DFT results

formula	space group	system	method	result
pyrite-type PtP2	Pa-3	+1.5% biaxial strain in the (001) plane	PET-OMat-S (machine-learned potential)	energy relative to the unstrained structure 8.676 meV/atom; mean biaxial stress (tension positive) 5.699 GPa
ordered Ti0.5Zr0.5C	P4/mmm	-	PBEsol	atomic volume 11 Å3/atom
HfZrO4	P-4m2	-	LAK	computed band gap 4.9 eV
NbMo2	P-3m1	+3.6% biaxial strain in the (0001) plane	r²SCAN	N(E) within ~0.2 eV of EF 0.542 states/eV per atom; mean Fermi velocity ⟨vF⟩ 7.475 10⁵ m/s; energy relative to the unstrained structure 38.34 meV/atom; mean biaxial stress (tension positive) 10.50 GPa
ordered MgGe0.5Si0.5O3	R3	R3 order with 100% unlike pairs	MACE-MPA-0 (machine-learned potential)	atomic volume 9 Å3/atom
Ta5Ni4P4	I4/m	-	PBE	atomic volume 13 Å3/atom
chalcopyrite copper aluminum disulfide	-	+2% uniaxial strain along [001], other dimensions held	LDA	energy relative to the unstrained structure 2.855 meV/atom; axial stress under uniaxial loading (tensile positive) 2.542 GPa
ordered Mg0.2Zn0.8O	R3m	-	PBE	hole eff. mass (directional harmonic avg.) 0.582 mₑ
TiSn2GeO8	P-1	-	PBEsol	computed Eg (direct) 2.138 eV
ordered Hf0.5Zr0.5TaSe4	P2/m	+3% biaxial strain in the (001) plane	rev-vdW-DF2	atomic volume 24 Å3/atom
SrCo4C	Pnma	-	PBE	highest spin magnetic moment among all atomic sites 1.420 Bohr magnetons
FeCoPt	Imm2	-	EAM (force field)	Voigt–Reuss–Hill shear modulus 46.81 GPa; Young's modulus (Voigt–Reuss–Hill average) 130.0 GPa; νH 0.389; longitudinal wave speed cL in a polycrystal 4.256 km/s; transverse elastic wave velocity in the polycrystal 1.818 km/s; Debye temperature ΘD from the average sound velocity 266.4 K